DFT results

- gaseous MoO2I, name: iododioxomolybdenum: CCSD(T)//ωB97X-D3(BJ) (remark: not checked against measurements) vertical ionisation energy (VIE) 9.05 eV, adiabatic ionisation potential (AIP) 8.91 eV, EA_adiab 2.60 eV
- hydroxylated α-Al₂O₃(0001) surface with 15.3 bridging OH groups per nm², band of the antisymmetric C-H stretch of CH3 bonded to Si (6 modes per cell) at the reacting site after the step O-H* + SiMe3(NMe2) → O-SiMe3* + HNMe2, 1.4 nm² per periodic cell: r2SCAN+rVV10 (remark: not checked against measurements; the product may have lower forms) infrared intensity per cell for polarization perpendicular to the surface 35 km/mol
- post-reaction complex of the ligand exchange NbCl₅ + AlH(CH₃)₂ → NbHCl₄ + Al(CH₃)₂Cl in the gas phase, singlet spin state: r2SCAN-D4//ωB97X-D3(BJ) (remark: not checked against measurements) enthalpy at 298 K with respect to the infinitely separated reactants -128.6 kJ mol⁻¹
- a-GaZnO (Ga:Zn = 1:5), Zn atom (bonded to 4 O; 3.61 Å from the defect) at interstitial H (charge -1; as H on metal; nearest metals Zn at 1.7 Å, Zn at 1.8 Å, Zn at 2.6 Å, Zn at 3.3 Å and Zn at 3.3 Å): HSE06 on r2SCAN geometries (remark: such values missed their lab check; a learned potential made the glass; usually not the lowest form at this charge) ⁶⁷Zn quadrupolar coupling constant C_Q 27.5 MHz
- decomposition of surface-bound MoOF to surface-bound MoF and oxygen adatom on Mo(321): r2SCAN+rVV10//rev-vdW-DF2 (remark: this method puts whole depositions too far uphill) reaction energy with each species adsorbed separately -0.07 eV
- amorphous InGaZnO₄ with a low mass density of 5.24 g cm⁻³, Zn atom (bonded to 4 O at 1.89 to 2.10 Å), non-defective cell, melt-quench realization 7: r2SCAN with semicore states (remark: such values missed their lab check; a learned potential made the glass) ⁶⁷Zn quadrupolar coupling constant C_Q 27.3 MHz
- cobalt monosilicide [P2₁3], (100) facet, outer planes as cut: Si/Co/Co/Si at depths of 0.0/0.1/1.3/1.4 Å: RPBE//rev-vdW-DF2 (remark: not checked against measurements) work function 4.54 eV [measured: CoSi (P213): work function = 4.87 eV (polycrystal)]
- beta-gallium oxide [C2/m], gallium vacancy (V_{Ga}), at the Ga site with 4 O neighbors (average distance 1.84 Å), spin moment 2 μB in the +1 charge state and 1 μB in the 0 charge state: DFT-r2SCAN (remark: the same atoms are lower as another defect; one charge is never the lowest (negative U); the spin is unsure; from an extrapolated curve; such barriers missed their lab check, and real ones can be far lower) classical electron capture barrier at charge +1 from the configuration coordinate diagram 0.70 eV, ΔEb for e⁻ capture (Marcus), initial charge state +1 0.35 eV
- polar orthorhombic Hf₀.₅Zr₀.₅O₂ (space group 29) with cation-site Mg at 3.12% and compensating O vacancies on 1.56% of the O sublattice, (001) film, -1% biaxial strain, Zr₁₆Hf₁₅MgO₆₃ SQS cell, homogeneous polarization switching with polar and spacer layers interchanged: DFT-r2SCAN (remark: the same calculation in r2SCAN+rVV10 missed its lab check; real films switch at far lower fields) intrinsic Ec from the steepest slope of the path (forward) 11.8 MV/cm, Ec,int from the path's maximum slope, backward direction 9.9 MV/cm
- layered hexagonal Al₀.₇₅Sc₀.₂₅N alloyed with Lu (2.08% of the cation sublattice), flat layers imposed, σ = 0, single SQS configuration, Al₃₅Sc₁₂LuN₄₈: r2SCAN+rVV10 effective coordination number of nitrogen 4.6, mean bond length around N 2.002 Å
- amorphous SiO₂ film surface with an areal OH density of 4.1/nm², reaction O-H* + HfCl4 → O-HfCl3* + HCl at a full inhibitor layer of 2,2,6,6-tetramethyl-3,5-heptanedione (enol) (bound by Hthd + OH* → C11H19O2* + H2O; 1.4 per nm²), less one molecule per cell,, 1.45 nm² supercell, gas pressure 10 Pa: transition-state theory on rev-vdW-DF2//r2SCAN+rVV10 (remark: not checked against measurements; one patch of a glass that a learned potential made; the slab has a lower form; with estimated vibrations) Arrhenius activation energy of the reaction from the adsorbed state at 250 °C 0.41 eV, log10[k(250 °C)/s⁻¹] for the adsorbed precursor state reacting 9.2, log10(k_−1/s⁻¹) for the reverse step at 250 °C 12.5, log10 of the reactive sticking coefficient at 250 °C 0.0
- BaCd₁₁ [I4₁/amd], relaxed using the r2SCAN functional: HSE06 + Boltzmann transport with a constant mean free path (remark: the same calculation in r2SCAN missed its lab check; the mean Hall coefficient's sign depends on the scattering that is assumed) weak-field ordinary Hall coefficient at 295 K with the magnetic field along the a axis 3.13 ×10⁻¹⁰ m³/C, RH (ordinary, B → 0, B ∥ c, T = 295 K, negative if electron-like) -4.50 ×10⁻¹⁰ m³/C, low-field ordinary Hall constant at 295 K, averaged over field directions (positive if hole-like) 0.584 ×10⁻¹⁰ m³/C
- baddeleyite-type hafnium oxide, substitutional palladium on the hafnium site (Pd_{Hf}), total spin moment of 1 μB in the +1 charge state and 0 μB in the 0 charge state: DFT-r2SCAN (remark: one charge would lose its carrier to a band) total mass-weighted distortion ΔQ (+1/0) 2.25 amu^½ Å, peak atomic displacement for the +1/0 charge-state pair 0.11 Å
- gas-phase reaction Hf(NMe2)3(NSi2H6) → Hf(NMe2)3 + NSi2H6, NSi2H6: disilylamido: ωB97M(2)//PBE0-D3(BJ) (remark: not checked against measurements) ΔH_diss(298 K) of the bond 502.1 kJ mol⁻¹
- BaPtAs [P213], r2SCAN structure: LAK + Boltzmann transport with a constant relaxation time (remark: the same calculation in r2SCAN missed its lab check on Hall coefficients for a constant mean free path; without dispersion, so weakly bound layers or chains may lie too far apart; the mean Hall coefficient's sign depends on the scattering that is assumed) initial slope dρ_H/dB of the ordinary Hall resistivity at 295 K (negative if electron-like) -3.61 ×10⁻¹⁰ m³/C
- N-for-O substitution in amorphous In-Ga oxide with 1 In to every 5 Ga, O site, originally CN = 3 with r(O–Ga) = 1.83, 1.85 Å and r(O–In) = 2.13 Å: DD-PBE0 (remark: a learned potential made the glass; not checked against measurements, and a related check on crystals missed; a single hole may be bound too weakly; one site in one model) U_eff 0.84 eV
- single K atom on free-standing graphene with a C monovacancy whose 3 edge atoms are substituted by N: HSE06+rVV10 on r2SCAN+rVV10 geometries (remark: the same calculation in r2SCAN+rVV10 missed its lab check) binding energy at the global-minimum site with respect to the free atom, positive if bound 3.47 eV, energy at the top of the pass-through barrier, relative to the atom far from the sheet 5.14 eV, ΔE at the most stable site, relative to an adatom on the defect-free sheet -2.14 eV, transition-state energy for passing through the sheet, relative to an adatom on the pristine sheet 6.47 eV
- zinc-blende SiGe [F-43m], interstitial Si, an ordered alloy, net spin 1 μB at charge +1 and 0 μB at charge 0: DFT-HSE06 (remark: one charge is never the lowest (negative U)) (+/0) thermodynamic transition level above the valence band edge 0.10 eV, donor ionization energy (+/0) 0.99 eV
- AlMe3 adsorbed on AlN(10-10), with one NH2 on each top Al and one H on each top N, 1.08 intact molecules per nm²: r2SCAN+rVV10 Q_Bader(adsorbate), net 0.01 e, vacuum level shift upon adsorption 1.16 eV
- Cu2O(100) with 5.6 bridging OH per nm² (a model of copper's native oxide) versus amorphous SiO2 with 4.1 OH per nm², initial uptake of (cyclopentadienyl)trimethoxohafnium with no inhibitor, precursor at 10 Pa: transition-state theory on HSE06-D3(BJ)//r2SCAN+rVV10 (no better than guessing on published processes) (remark: r2SCAN+rVV10 missed its lab check on sticking probabilities; first steps on ideal surfaces, not a film's selectivity; one patch of a glass that a learned potential made; the slab has a lower form; this approach missed its lab check on selectivity) log10 of the uptake rate on oxidised Cu over that on SiO₂ at 150 °C 0.0, log10 of the uptake rate on oxidised Cu over that on SiO₂ at 250 °C 0.0, log10 of the uptake rate on oxidised Cu over that on SiO₂ at 350 °C 0.3
- amorphous In-Ga-Zn oxide (In:Ga:Zn = 2:1:1), O atom (bonded to 3 In and 1 Zn; 3.15 Å from the defect) at an O vacancy holding one H (charge -1; as H on metal; the missing O was bonded to 3 In and 1 Zn; nearest metals In at 2.0 Å, In at 2.1 Å, Zn at 2.3 Å, In at 2.5 Å and Zn at 3.3 Å): DFT-r2SCAN (remark: such values missed their lab check; a learned potential made the glass; it may ionize in a larger cell; metals trap two of the electrons, and in HSE06 such forms are almost never as stable as charge +1; includes a lasting rearrangement of the glass) oxygen-17 quadrupolar coupling C_Q 2.52 MHz, quadrupole asymmetry parameter η 0.40
- gaseous MoOF3⁺, singlet, cation of: trifluorooxomolybdenum: ωB97X-D3(BJ) E_ZPE 0.307 eV, lowest normal-mode frequency (harmonic) 194 cm⁻¹, highest harmonic vibrational frequency 1200 cm⁻¹
- W(110) with 5.3 Cl per nm² on its terrace, etch step *WO2Cl + *Cl → WO2Cl2(g) (the W is an adatom, and takes Cl from the terrace), 1.13 nm² cell: r2SCAN+rVV10 (remark: not checked against measurements; a higher saddle may lie on the way) E_act 1.11 eV, activation energy of the reverse reaction, measured from the adsorbed products 0.10 eV, highest overall barrier between any state and a later state, with the desorption step counted 4.55 eV
- hydrogenated amorphous SiCN with 39 atomic percent hydrogen (simulated as Si₃₆N₂₂C₂₈H₅₄), one NH3 molecule, in the limiting constriction of one cell, whose centre lies 1.84 Å from the nearest atom of the undistorted network, shortest contact 1.97 Å for H···H: PBE0-D3(BJ) on r2SCAN+rVV10 geometries (remark: not checked against measurements; the glass is a bond-switching model) permeation barrier (highest point on the lowest-barrier path through the glass, relative to the free gas) -0.01 eV, diffusion barrier (highest point on the lowest-barrier path through the glass, relative to the lowest-energy site) 0.44 eV
- the reaction (CH3)3CNH2* → CH3C(CH2)(CH3)NH2* + H* on Ru(0001) precovered with 1.9 (EtCp) per nm², 1.59 nm² cell: optB88-vdW//rev-vdW-DF2 (remark: the same calculation in rev-vdW-DF2 missed its lab check on clean surfaces' barriers) intrinsic activation energy of the surface step, from the adsorbed reactant 0.84 eV
- gas-phase reaction InBr3(NMe3) → InBr3 + NMe3: ωB97M(2)//PBE0-D3(BJ) (remark: this method missed its lab check) ΔH_diss(298 K) of the bond 147.2 kJ mol⁻¹
- gaseous SnMe3(NEt2), name: (diethylamido)trimethyltin: ωB97M-V//ωB97X-D3(BJ) (remark: the ion is at best metastable) tin 5p content of the orbital containing the added electron in the relaxed negative ion 34 %, tin 5s content of the orbital containing the added electron in the relaxed negative ion 17 %, nitrogen 2p content of the orbital containing the added electron in the relaxed negative ion 16 %, carbon 2p content of the orbital containing the added electron in the relaxed negative ion 13 %, hydrogen 1s content of the orbital containing the added electron in the relaxed negative ion 6 %, carbon 2s content of the orbital containing the added electron in the relaxed negative ion 5 %
- the gas-phase reaction [WF5]2 → 2 WF5: ωB97M-V//PBE0-D3(BJ) (remark: not checked against measurements; a ground state's spin is unsure) dissociation enthalpy at 298 K 147.5 kJ mol⁻¹, Gibbs energy change on reaction at 298 K and 1 bar 83 kJ mol⁻¹, Gibbs energy change on reaction at 500 K and 1 bar 40 kJ mol⁻¹, Gibbs energy change on reaction at 700 K and 1 bar -3 kJ mol⁻¹
- 2×1-reconstructed Ge(100) with each dimer atom terminated by one H, reaction Ge-H* + HfCl4 → Ge-HfCl3* + HCl (ligand exchange on a hydrogen-ended surface), in-plane supercell area 1.28 nm²: rev-vdW-DF2//r2SCAN+rVV10 (remark: not checked against measurements) reactant adsorption energy (negative if bound) -0.46 eV, net reaction energy including product desorption, from separated reactants to separated products 1.08 eV, reaction energy from separated reactants to adsorbed products, before desorption 0.72 eV, desorption energy of the gaseous product 0.36 eV
- diamond cubic Si [Fd-3m], Zn on Si's site next to Zn on Si's site, charge -1, spin 1/2, about C2h symmetry, nucleus: Si with 4 Si at 2.34 to 2.36 Å, 3.8 Å from the atom with the most spin, mean of 4 alike: DD-PBE0 on HSE06 geometries (remark: probably depends on the cell's size; the isotropic part lacks core polarization) Si-29 contact hyperfine constant -3.28 MHz, anisotropic part b of the silicon-29 hyperfine interaction (where A∥ = a + 2b) -1.79 MHz
- gas-phase reaction ZnMe(hfac) → ZnMe + hfac, hfac: hexafluoroacetylacetonato: PBE0-D3(BJ) (remark: not checked against measurements) ΔH_diss(298 K) of the bond 423.4 kJ mol⁻¹, ΔrS(298 K, 1 bar) 179 J/(mol K)
- the gas-phase ion-pair formation e⁻ + IrO2(OH)2 → IrO2(OH)⁺ + OH⁻ + e⁻: PBE0-D3(BJ)//ωB97X-D3(BJ) (remark: not checked against measurements) thermochemical threshold Eth(0 K) 10.36 eV